* N vacancy with added F near the interface of SiO2 on the polar faces of GaN, at a depth of 3.9 Å in GaN, measured from interface 1 between its Ga face (0001) and SiO2: r2SCAN meta-GGA (remark: one site in one model; not checked against measurements) E_pass (vs. F2 molecules, EF at GaN midgap, exothermic if negative) -4.38 eV, energy of passivation by HF with release of 1/2 H2 (exothermic if negative), Fermi level at mid-gap of GaN -1.57 eV
* fluorine–oxygen-vacancy complex in the vicinity of the Si(001)–Si4O5N2 interface, z = 0.6 Å into Si, with z = 0 at interface 2: HSE06 hybrid DFT (remark: one site in one model; a nearby site is lower; a lower state of another sort isn't counted; not checked against measurements) ΔE_pass (molecular F2 reference, EF at Si midgap, negative if exothermic) -3.37 eV, passivation reaction energy ΔEr (products minus reactants, HF source, 1/2 H2 by-product, EF at mid-gap of Si) -0.47 eV
* arsenic vacancy with an added fluorine atom near the interface of Al2O3 deposited on cation-terminated In0.5Ga0.5As(001), distance into In0.5Ga0.5As from interface 1: 4.9 Å (upper cation-terminated (001) face of In0.5Ga0.5As, Al2O3 overlayer): r2SCAN meta-GGA (remark: one site in one model; includes a wider rearrangement of the stack; not checked against measurements) E_pass (vs. F2 molecules, EF at In0.5Ga0.5As midgap, exothermic if negative) -4.04 eV, energy of passivation by HF with release of 1/2 H2 (exothermic if negative), Fermi level at mid-gap of In0.5Ga0.5As -1.22 eV
* Si dangling bond (backed by three Si) with added F near the interface of HfO2/SiO2 on Si(001), top interface SiO2/Si(001), no. 1, 0.6 Å on the Si side: r2SCAN meta-GGA (remark: one site in one model; the site was built around H, so may be tight; a lower structure may be missing; not checked against measurements) ΔE_pass (molecular F2 reference, EF at Si midgap, negative if exothermic) -4.91 eV, passivation reaction energy ΔEr (products minus reactants, HF source, 1/2 H2 by-product, EF at mid-gap of Si) -2.09 eV
* O vacancy with added 2 F near the interface of SiO2 on the polar faces of 4H-SiC (model 3), 0.8 Å into a-SiO2 from interface 1, SiO2/4H-SiC(0001) (Si face): r2SCAN meta-GGA (remark: one site in one model; not checked against measurements) passivation reaction energy Er w.r.t. F2 molecules, with the Fermi energy at the centre of the 4H-SiC band gap (negative values exothermic) -8.66 eV, passivation reaction energy (negative if exothermic) from 2 HF, releasing H2 (Fermi level at mid-gap of 4H-SiC) -3.02 eV
* Sn on In's site with added F near the interface of amorphous HfO2 on amorphous In2O3, 6.6 Å into the amorphous In2O3 from interface 1: HISS (remark: one site in one model; the passivant doesn't stay bonded at the defect; includes a wider rearrangement of the stack; not checked against measurements) DFT reaction energy of passivation against F2 molecules, EF at mid-gap in amorphous In2O3 (negative values exothermic) -2.79 eV, energy change on passivation from HF, evolving 1/2 H2, with the Fermi level at midgap of amorphous In2O3 (exothermic < 0) 0.25 eV
* carbon on the oxygen site with added fluorine near the interface of a-HfO2 on a-InGaZnO4, a-InGaZnO4 side of interface 1, d = 0.9 Å: HSE06 hybrid DFT (remark: one site in one model; includes a wider rearrangement of the stack; its depth differs with its charge; an unsure charge correction; not checked against measurements) DFT reaction energy of passivation against F2 molecules, EF at mid-gap in amorphous InGaZnO4 (negative values exothermic) -3.88 eV, energy change on passivation from HF, evolving 1/2 H2, with the Fermi level at midgap of amorphous InGaZnO4 (exothermic < 0) -0.97 eV
* C-for-O substitution with extra F near the interface of a-SiO2 capping a-InGaZnO4 (model 2), a-InGaZnO4 side of interface 1, d = 1.9 Å: HISS (remark: one site in one model; includes a wider rearrangement of the stack; an unsure charge correction; its depth differs with its charge; not checked against measurements) DFT reaction energy of passivation against F2 molecules, EF at mid-gap in amorphous InGaZnO4 (negative values exothermic) -2.58 eV, energy change on passivation from HF, evolving 1/2 H2, with the Fermi level at midgap of amorphous InGaZnO4 (exothermic < 0) 0.46 eV